Sr16ErSc15O40 [Cm] was studied in r2SCAN, where its formation energy equals -3.43 eV/atom.

The (101) surface of Mn3Fe [P1] was studied in r2SCAN, where its γ_surf equals 1.86 J/m^2.